Task: estimate the HSE06 result for polar o-HfO₂ co-doped on the cation sublattice with Y (12.5%) and Ta (12.5%) (0 GPa, Hf₂₄Y₄Ta₄O₆₄ quasirandom supercell, single configuration) (remark: not checked against measurements).
Answer: average high-frequency dielectric constant ε_∞ 4.45

Task: estimate the HSE06 result for Hf₀.₅Zr₀.₅O₂:(Gd,F) in the polar Pca2₁ phase, 3.12% cation-site Gd and 1.56% anion-site F (0 GPa, Zr₁₆Hf₁₅GdO₆₃F quasirandom supercell, single configuration) (remark: not checked against measurements).
Answer: average high-frequency dielectric constant ε_∞ 4.51

Q: What does HSE06 give for monoclinic (P21/c) HfO₂ with Al on 12.5% and Ce on 6.25% of cation sites and compensating vacancies on 3.12% of O sites (0 GPa, Hf₂₆Al₄Ce₂O₆₂ quasirandom supercell, single configuration) (remark: not checked against measurements)?
A: The average high-frequency dielectric constant ε_∞ is 4.20.

Task: estimate the r²SCAN result for tetragonal (P42/nmc) ZrO2 (clamped to the polar phase's (101) plane at 0% biaxial strain, in its own lowest orientation) (remark: not checked against measurements).
Answer: average high-frequency dielectric constant ε_∞ 5.07

Q: What does r2SCAN+rVV10 give for t-HfO₂ (space group P42/nmc) co-doped with 12.5% La and 6.25% Ge on cation sites plus 3.12% compensating V_O per O site (0 GPa, Hf₂₆La₄Ge₂O₆₂ quasirandom supercell, single configuration) (remark: not checked against measurements; the tetragonal cell is distorted, and is tetragonal only on average)?
A: The average high-frequency dielectric constant ε_∞ is 4.63.

Task: estimate the HSE06 result for Hf₀.₅Zr₀.₅O₂ (polar orthorhombic, Pca2_1) co-doped with Gd on 6.25% and Ce on 3.12% of cation sites, with charge-compensating vacancies on 1.56% of the O sublattice (0 GPa, Zr₁₅Hf₁₄Gd₂CeO₆₃ quasirandom supercell, single configuration) (remark: not checked against measurements).
Answer: average high-frequency dielectric constant ε_∞ 4.53

Q: What does HSE06 give for Hf₀.₅Zr₀.₅O₂ (polar orthorhombic, Pca2_1) co-doped with La on 6.25% and Ce on 3.12% of cation sites, with charge-compensating vacancies on 1.56% of the O sublattice (0 GPa, Zr₁₅Hf₁₄La₂CeO₆₃ quasirandom supercell, single configuration) (remark: not checked against measurements)?
A: The average high-frequency dielectric constant ε_∞ is 4.55.

Task: estimate the PBEsol result for polar orthorhombic (Pca21) Hf0.5Zr0.5O2 with Gd on 12.5% of the cation sites and compensating vacancies on 3.12% of the O sites (stress-free, one quasi-random Hf14Zr14Gd4O62 cell) (remark: not checked against measurements).
Answer: average high-frequency dielectric constant ε_∞ 5.17

Q: What does PBEsol give for monoclinic (P21/c) ZrO₂ with La on 6.25% and Si on 3.12% of cation sites and compensating vacancies on 1.56% of O sites (0 GPa, Zr₂₉La₂SiO₆₃ quasirandom supercell, single configuration) (remark: not checked against measurements)?
A: The average high-frequency dielectric constant ε_∞ is 5.15.

Q: What does HSE06 give for P42/nmc tetragonal ZrO₂, Yb on 6.25% of cation sites, compensating O vacancies on 1.56% of O sites (0 GPa, Zr₃₀Yb₂O₆₃ quasirandom supercell, single configuration) (remark: not checked against measurements)?
A: The average high-frequency dielectric constant ε_∞ is 4.68.

Q: What does r2SCAN+rVV10 give for tetragonal (P42/nmc) HfO2 with Sr on 6.25% of the cation sites and compensating vacancies on 3.12% of the O sites (clamped to the polar phase's (111) plane at +2% biaxial strain, in its own lowest orientation, one quasi-random Hf30Sr2O62 cell) (remark: not checked against measurements; the tetragonal cell is distorted, and is tetragonal only on average)?
A: The average high-frequency dielectric constant ε_∞ is 4.60.

Task: estimate the r²SCAN result for polar orthorhombic (Pca21) Hf0.5Zr0.5O2 with N on 6.25% of the anion sites and compensating vacancies on 3.12% of the O sites (stress-free, one quasi-random Hf16Zr16O58N4 cell) (remark: not checked against measurements).
Answer: average high-frequency dielectric constant ε_∞ 5.06

Q: What does HSE06 give for monoclinic (P21/c) ZrO₂ with Gd on 6.25% and Ga on 6.25% of cation sites and compensating vacancies on 3.12% of O sites (0 GPa, Zr₂₈Gd₂Ga₂O₆₂ quasirandom supercell, single configuration) (remark: not checked against measurements)?
A: The average high-frequency dielectric constant ε_∞ is 4.38.

Q: What does r2SCAN+rVV10 give for t-ZrO₂ (space group P42/nmc) co-doped with 6.25% La and 3.12% Ti on cation sites plus 1.56% compensating V_O per O site (0 GPa, Zr₂₉La₂TiO₆₃ quasirandom supercell, single configuration) (remark: not checked against measurements)?
A: The average high-frequency dielectric constant ε_∞ is 5.08.

Task: estimate the r2SCAN+rVV10 result for P42/nmc tetragonal Hf₀.₅Zr₀.₅O₂, Y on 6.25% of cation sites, compensating O vacancies on 1.56% of O sites (ε_xx = ε_yy = -3% referred to the polar phase's (111) plane, this phase's own lowest-energy orientation, one SQS realization, Hf₁₅Zr₁₅Y₂O₆₃) (remark: not checked against measurements; the tetragonal cell is distorted, and is tetragonal only on average).
Answer: average high-frequency dielectric constant ε_∞ 4.68

Task: estimate the r²SCAN result for tetragonal (P42/nmc) Hf0.5Zr0.5O2 with Mg on 3.12% of the cation sites and compensating vacancies on 1.56% of the O sites (stress-free, one quasi-random Zr16Hf15MgO63 cell) (remark: not checked against measurements; the cell is held, and may deform if free).
Answer: average high-frequency dielectric constant ε_∞ 4.84

Q: What does PBEsol give for monoclinic P21/c HfO₂ with 9.38% cation-site Be doping and 4.69% of O sites vacant for charge compensation (0 GPa, Hf₂₉Be₃O₆₁ quasirandom supercell, single configuration) (remark: not checked against measurements)?
A: The average high-frequency dielectric constant ε_∞ is 4.68.

Task: estimate the PBEsol result for tetragonal Hf₀.₅Zr₀.₅O₂ (P42/nmc) (ε_xx = ε_yy = -1% referred to the polar phase's (001) plane, this phase's own lowest-energy orientation, one SQS realization, Hf₁₆Zr₁₆O₆₄) (remark: not checked against measurements).
Answer: average high-frequency dielectric constant ε_∞ 5.38

Q: What does r²SCAN give for monoclinic P21/c HfO₂ doped with 18.8% Si on the cation sites (0 GPa, Hf₂₆Si₆O₆₄ quasirandom supercell, single configuration) (remark: not checked against measurements; the monoclinic phase is strongly distorted)?
A: The average high-frequency dielectric constant ε_∞ is 4.35.

Q: What does r²SCAN give for t-Hf₀.₅Zr₀.₅O₂ (space group P42/nmc) co-doped with 6.25% La and 6.25% Sc on cation sites plus 3.12% compensating V_O per O site (0 GPa, Hf₁₄Zr₁₄La₂Sc₂O₆₂ quasirandom supercell, single configuration) (remark: not checked against measurements; the tetragonal cell is distorted, and is tetragonal only on average)?
A: The average high-frequency dielectric constant ε_∞ is 4.82.

Q: What does LDA give for polar o-Hf₀.₅Zr₀.₅O₂ co-doped on the cation sublattice with Gd (12.5%) and Nb (12.5%) (0 GPa, Hf₁₂Zr₁₂Gd₄Nb₄O₆₄ quasirandom supercell, single configuration) (remark: not checked against measurements)?
A: The average high-frequency dielectric constant ε_∞ is 5.50.

Q: What does LDA give for P42/nmc tetragonal ZrO₂, In on 6.25% of cation sites, compensating O vacancies on 1.56% of O sites (ε_xx = ε_yy = 0% referred to the polar phase's (001) plane, this phase's own lowest-energy orientation, one SQS realization, Zr₃₀In₂O₆₃) (remark: not checked against measurements)?
A: The average high-frequency dielectric constant ε_∞ is 5.50.

Task: estimate the HSE06 result for P21/c Hf₀.₂₅Zr₀.₇₅O₂ (0 GPa, Zr₂₄Hf₈O₆₄ quasirandom supercell, single configuration) (remark: not checked against measurements).
Answer: average high-frequency dielectric constant ε_∞ 4.45

Q: What does r2SCAN+rVV10 give for polar orthorhombic (Pca21) HfO₂ with Ga on 18.8% of the cation sites and compensating vacancies on 4.69% of the O sites (0 GPa, Hf₂₆Ga₆O₆₁ quasirandom supercell, single configuration) (remark: not checked against measurements)?
A: The average high-frequency dielectric constant ε_∞ is 4.56.

Task: estimate the HSE06 result for monoclinic P21/c ZrO₂ with 6.25% cation-site Sm doping and 1.56% of O sites vacant for charge compensation (0 GPa, Zr₃₀Sm₂O₆₃ quasirandom supercell, single configuration) (remark: not checked against measurements).
Answer: average high-frequency dielectric constant ε_∞ 4.44

Task: estimate the r2SCAN+rVV10 result for P42/nmc tetragonal HfO₂, Sm on 12.5% of cation sites, compensating O vacancies on 3.12% of O sites (0 GPa, Hf₂₈Sm₄O₆₂ quasirandom supercell, single configuration) (remark: not checked against measurements; the tetragonal cell is distorted, and is tetragonal only on average; nearer to cubic than to tetragonal).
Answer: average high-frequency dielectric constant ε_∞ 4.68

Q: What does PBEsol give for (La, Nb) co-doped monoclinic HfO₂ (P21/c) with 6.25% La and 6.25% Nb on the cation sites (0 GPa, Hf₂₈La₂Nb₂O₆₄ quasirandom supercell, single configuration) (remark: not checked against measurements)?
A: The average high-frequency dielectric constant ε_∞ is 5.09.

Task: estimate the r²SCAN result for P42/nmc tetragonal ZrO₂, La on 18.8% of cation sites, compensating O vacancies on 4.69% of O sites (0 GPa, Zr₂₆La₆O₆₁ quasirandom supercell, single configuration) (remark: not checked against measurements; the tetragonal cell is distorted, and is tetragonal only on average; nearer to cubic than to tetragonal).
Answer: average high-frequency dielectric constant ε_∞ 4.89

Q: What does r²SCAN give for tetragonal (P42/nmc) Hf0.5Zr0.5O2 with Lu on 6.25% of the cation sites and compensating vacancies on 1.56% of the O sites (stress-free, one quasi-random Hf15Zr15Lu2O63 cell) (remark: not checked against measurements)?
A: The average high-frequency dielectric constant ε_∞ is 4.86.

Task: estimate the r2SCAN+rVV10 result for P42/nmc tetragonal HfO₂, Fe on 6.25% of cation sites, compensating O vacancies on 1.56% of O sites (0 GPa, Hf₃₀Fe₂O₆₃ quasirandom supercell, single configuration) (remark: not checked against measurements; the tetragonal cell is distorted, and is tetragonal only on average).
Answer: average high-frequency dielectric constant ε_∞ 4.79

Q: What does r2SCAN+rVV10 give for monoclinic (P21/c) ZrO2 with Y on 12.5% of the cation sites and F on 6.25% of the anion sites (stress-free, one quasi-random Zr28Y4O60F4 cell) (remark: not checked against measurements)?
A: The average high-frequency dielectric constant ε_∞ is 4.62.

Q: What does HSE06 give for P42/nmc HfO₂ containing 6.25 cation% Al, compensating O vacancies on 1.56% and further uncompensated O vacancies on 3.12% of the O sites (0 GPa, Hf₃₀Al₂O₆₁ quasirandom supercell, single configuration) (remark: not checked against measurements; the tetragonal cell is distorted, and is tetragonal only on average)?
A: The average high-frequency dielectric constant ε_∞ is 4.59.